DFT results

amorphous Si3N4 with 4.3 NH2 and 4.3 NH per 100 Å² of surface, reaction B2H6 → B2H6* (in which its B-H bond parts), in-plane cell area 1.16 nm², pressure of the gas 10 Pa by transition-state theory on HSE06-D3(BJ)//r2SCAN+rVV10 (remark: r2SCAN+rVV10 missed its lab check on sticking probabilities; its edge-sharing tetrahedra may be unusually reactive; one patch of a glass that a learned potential made; other bonds change too; the slab has a lower form) → log10 of the reverse rate constant in s⁻¹ (250 °C) 6.5
pristine Ru(0001), reaction Hacac → C5H7O2* + H* (by C-H scission; Hacac = acetylacetone (enol)), in-plane cell area 1.01 nm², pressure of the gas 10 Pa by transition-state theory on rev-vdW-DF2//r2SCAN+rVV10 (remark: this method missed its lab check on sticking probabilities) → log10 of the reverse rate constant in s⁻¹ (250 °C) 5.5, log10 of the reaction probability per collision (250 °C) 0.0
bare Cu(111), reaction Hf(NMe2)4 → C8H23HfN4* + H* (by C-H scission; Hf(NMe2)4 = tetrakis(dimethylamido)hafnium) at a full inhibitor layer of pivalic acid (bound by tBuCOOH → C5H9O2* + ½ H2; 3.4 per nm²), 1.48 nm² cell, gas at 10 Pa by transition-state theory on rev-vdW-DF2//r2SCAN+rVV10 (remark: not checked against measurements; a product has no bond to the surface, and might desorb; the inhibitors move aside, over an unknown barrier; with estimated vibrations) → log10 of the reverse rate constant in s⁻¹ (250 °C) 7.9
pristine W(110), reaction SiH2(NEt2)2 → SiH(NEt2)2* + H* (SiH2(NEt2)2 = bis(diethylamino)silane) at a full inhibitor layer of aniline (bound by aniline → C6H6N* + ½ H2; 2.0 per nm²), in-plane cell area 1.48 nm², pressure of the gas 10 Pa by transition-state theory on rev-vdW-DF2//r2SCAN+rVV10 (remark: not checked against measurements; from a constrained structure, not a true saddle; with estimated vibrations) → log10 of the reverse rate constant in s⁻¹ (250 °C) 10.3, log10 of the reaction probability per collision (250 °C) 0.0
amorphous Al2O3 with 7.2 OH per nm², reaction O-H* + AlMe3 → O-AlMe2* + CH4 (AlMe3 = trimethylaluminium), 1.11 nm² cell, gas at 10 Pa by transition-state theory on r2SCAN+rVV10 (remark: this method missed its lab check on sticking probabilities; a lower path may exist; one patch of a glass that a learned potential made; the slab has a lower form) → log10 of the reverse rate constant in s⁻¹ (250 °C) -7.2, log10 of the reaction probability per collision (250 °C) 0.0
bare TiN(100), reaction Ru(EtCp)2 → C14H17Ru* + H* (by C-H scission, on the surface's metal atoms; Ru(EtCp)2 = bis(ethylcyclopentadienyl)ruthenium) at a full inhibitor layer of bis(dimethylamino)dimethylsilane (bound by SiMe2(NMe2)2 → SiC4H12N* + C2H6N*; 1.1 per nm²), 1.78 nm² cell, gas at 10 Pa by transition-state theory on r2SCAN+rVV10 (remark: not checked against measurements; from a constrained structure, not a true saddle; other bonds change too; with estimated vibrations) → log10 of the reverse rate constant in s⁻¹ (250 °C) 9.7
amorphous SiO2 surface with an OH density of 4.1 nm⁻², reaction O-H* + SiH(NMe2)3 → O-SiH(NMe2)2* + HNMe2 (SiH(NMe2)3 = tris(dimethylamino)silane) at a full inhibitor layer of (dimethylamino)trimethylsilane (bound by SiMe3(NMe2) + H* → SiC3H9* + C2H7N; 2.8 per nm²), in-plane cell area 1.45 nm², pressure of the gas 10 Pa by transition-state theory on HSE06-D3(BJ)//r2SCAN+rVV10 (remark: not checked against measurements; a higher saddle may lie on the way; an unconfirmed saddle; one patch of a glass that a learned potential made; the by-product is still bonded; the slab has a lower form; with estimated vibrations) → log10 of the reverse rate constant in s⁻¹ (250 °C) 7.2
amorphous HfO2 surface with an OH density of 6.7 nm⁻², reaction O-H* + Hf(OtBu)4 → O-Hf(OtBu)3* + tBuOH (Hf(OtBu)4 = tetrakis(tert-butoxo)hafnium) at a full inhibitor layer of butanethiol (bound by BuSH + OH* → C4H9S* + H2O; 3.3 per nm²), less one molecule per cell,, in-plane cell area 1.19 nm², pressure of the gas 10 Pa by transition-state theory on r2SCAN+rVV10 (remark: not checked against measurements; an unconfirmed saddle; one patch of a glass that a learned potential made; with estimated vibrations) → log10 of the reverse rate constant in s⁻¹ (250 °C) 11.6, log10 of the reaction probability per collision (250 °C) -3.7
bare Mo(110), reaction [C4H9S]* + MoOF4 → F* + [C4H9S]MoOF3* at a full inhibitor layer of butanethiol (bound by BuSH → C4H9S* + ½ H2; 5.9 per nm²), less one molecule per cell,, 1.54 nm² cell, gas at 10 Pa by transition-state theory on rev-vdW-DF2//r2SCAN+rVV10 (remark: not checked against measurements; a structure isn't fully relaxed; from a constrained structure, not a true saddle; its electronic state is in doubt; the top may be a constrained point on the way into the layer; with estimated vibrations) → log10 of the reverse rate constant in s⁻¹ (400 °C) -0.7, log10 of the reaction probability per collision (400 °C) 0.0